DFT results

When bis(cyclopentadienyl)dimethylhafnium adsorbed on a full inhibitor layer of pyridine (bound by pyridine → C5H4N* + ½ H2; 4.7 per nm²), less one molecule per cell, on bare copper(111) (1.48 nm² cell) is calculated with r2SCAN+rVV10 (remark: not checked against measurements), the molecular adsorption energy (negative if bound) is -0.73 eV.